* Sc2Si3 (100) surface (Fdd2), 4.5 Å film: HSE06 work function 3.24 eV
* MnRuSe2 (P-4m2), sheet, 3 layers: r²SCAN+D3(BJ) (remark: doubtful) work function 4.49 eV
* Co3RhRu2 (11-20) surface (P3m1), 5.2 Å film: r2SCAN (remark: doubtful) work function 4.52 eV
* Ti4CrGa3 (I4/mmm), (100) surface, 10.7 Å film: HSE06 work function 4.62 eV